Calculated properties

With r2SCAN meta-GGA, we obtain for the Fe-Ni-Pt compound FeNiPt [P3112, No. 151] a formation enthalpy of -0.2 eV/atom.
With r2SCAN meta-GGA, we obtain for the yttrium indium nitride YInN2 [Pna21, No. 33] a formation enthalpy of -0.9 eV/atom.
Calculations on Pd3SnO8 [P2/m] with r2SCAN meta-GGA yield a formation enthalpy of -0.8 eV/atom.
With r2SCAN+rVV10, we obtain for the cadmium tin selenide CdSnSe3 [C2221, No. 20] a formation enthalpy of -0.5 eV/atom.
Calculations on the hafnium nitride Hf2N [Fd-3m, No. 227] with r2SCAN meta-GGA yield a formation enthalpy of -1.2 eV/atom.
Calculations on Na3SbSe3 [P213, No. 198] with r2SCAN+rVV10 yield a formation enthalpy of -1.0 eV/atom.
With HSE06 hybrid DFT, we obtain for Hg2TaNbO6 [P3] a formation enthalpy of -2.1 eV/atom.
Calculations on the lead thorium zirconium oxide Pb2ThZrO6 [P4bm, No. 100] with HSE06 hybrid DFT yield a formation enthalpy of -2.7 eV/atom.
With r2SCAN+rVV10, we obtain for ordered W0.5Mo0.5Se1.5S0.5 [Pmn21, No. 31] a formation enthalpy of -0.8 eV/atom.
With r2SCAN+rVV10, we obtain for TlIn2P3S12 [C2, No. 5] a formation enthalpy of -0.4 eV/atom.
Calculations on the potassium osmium oxide K2OsO4 [Amm2, No. 38] with r2SCAN+rVV10 yield a formation enthalpy of -1.6 eV/atom.
Calculations on ZnBeSeS [R3m, No. 160] with r2SCAN+rVV10 yield a formation enthalpy of -1.0 eV/atom.
Calculations on the strontium magnesium antimonide SrMg2Sb2 [P-3m1, No. 164] with r2SCAN meta-GGA yield a formation enthalpy of -0.9 eV/atom.
With r2SCAN0, we obtain for K2GeO3 [Cmc21, No. 36] a formation enthalpy of -1.9 eV/atom.
Calculations on the barium osmium arsenide BaOs2As2 [I4/mmm, No. 139] with revTPSS yield a formation enthalpy of -0.4 eV/atom.
With r2SCAN+rVV10, we obtain for HgNbHS2 [P-6m2, No. 187] a formation enthalpy of -0.8 eV/atom.
Calculations on ordered KCdWTe2Br1.5Cl1.5 [P-1, No. 2] with r2SCAN+rVV10 yield a formation enthalpy of -1.0 eV/atom.
With r2SCAN meta-GGA, we obtain for the molybdenum ruthenium silicide Mo4RuSi3 [I4/mcm, No. 140] a formation enthalpy of -0.4 eV/atom.
With r2SCAN+rVV10, we obtain for FeCrO2(OH)2 [R3m, No. 160] a formation enthalpy of -1.7 eV/atom.
With r2SCAN+rVV10, we obtain for the Sr-Pt-Bi compound Sr4PtBi2 [I-42d, No. 122] a formation enthalpy of -1.0 eV/atom.
Calculations on CdSiTe3 [P-31m, No. 162] with r2SCAN+D3 yield a formation enthalpy of -0.2 eV/atom.
With r2SCAN meta-GGA, we obtain for the calcium osmium boride CaOs3B2 [P6/mmm, No. 191] a formation enthalpy of -0.1 eV/atom.
With HSE06 hybrid DFT, we obtain for BaB2C8 [Cc, No. 9] a formation enthalpy of -0.2 eV/atom.
With r2SCAN meta-GGA, we obtain for the magnesium copper silicide Mg2Cu6Si3 [Ibam, No. 72] a formation enthalpy of 0.1 eV/atom.
Calculations on the Nb-Au compound NbAu4 [I4/mmm, No. 139] with r2SCAN meta-GGA yield a formation enthalpy of -0.1 eV/atom.
Calculations on Mg3ZrNi8Ga3Ge [Pm-3m] with r2SCAN meta-GGA yield a formation enthalpy of -0.3 eV/atom.
Calculations on the vanadium iron nickel boride VFeNi2B3 [Pnma, No. 62] with r2SCAN meta-GGA yield a formation enthalpy of -0.4 eV/atom.
Calculations on K2CdSiTe4 [I-42m, No. 121] with r2SCANh yield a formation enthalpy of -0.8 eV/atom.
With r2SCANh, we obtain for Li2CaSnGeTe4 [Cm, No. 8] a formation enthalpy of -0.9 eV/atom.
With GGA-PBEsol, we obtain for the lanthanum cadmium zinc phosphide LaCdZn2P3 [P63mc, No. 186] a formation enthalpy of -0.6 eV/atom.
Calculations on Cs4SnO4 [C2/c] with r2SCAN meta-GGA yield a formation enthalpy of -1.6 eV/atom.
Calculations on Ga4SiSe4 [I-4] with HSEsol yield a formation enthalpy of -0.6 eV/atom.